TaNb2Si5Ge [P1, #1]; r2SCAN; mean distance from Si to its 10 nearest neighbours 2.707 Å